ScNi2Al2Si (Pmmn); r2SCAN; volume 14.2 Å³/atom
V6InGa (Pm-3), (201) surface; r2SCAN; E_surf 2.10 J/m^2
Ir2O3 (R-3c); r2SCAN; B_0 266 GPa
SrLa2CoO6 (P21); r²SCAN+U (remark: the magnetic order is undecided); magnetization M 0.00 Bohr magnetons per atom
Ba4CaGe (P4/nmm); r2SCAN; mass density 3.62 g/cm3; E_coh 2.72 eV atom⁻¹; total density of states (TDOS) at E_F 0.44 per eV per atom
Be19SiO2N10 (P63/mmc), (10-10) surface plane; r2SCAN; E_vac − E_VBM 4.53 eV
Be4SiC3 (R-3m); r2SCAN; B_0 226 GPa
CuScAlO4 (P2/c); r2SCAN; magnetization M 0.00 Bohr magnetons per atom